First-principles data

| compound | space group | functional | result |
|---|---|---|---|
| monoclinic Rb3LiPa2Te6 (rubidium lithium protactinium telluride) | C2/m, no. 12 | r²SCAN+rVV10 | mean Bader basin volume (Rb) 29.9 Å³; mean Bader basin volume (Li) 4.7 Å³; mean Bader basin volume (Pa) 23.6 Å³; mean Bader basin volume (Te) 51.6 Å³ |
| hexagonal TiCuZn intermetallic | P-62m, no. 189 | r2SCAN meta-GGA | mean Bader charge (Ti) 1.27 e; mean Bader charge (Cu) -0.89 e; mean Bader charge (Zn) -0.38 e |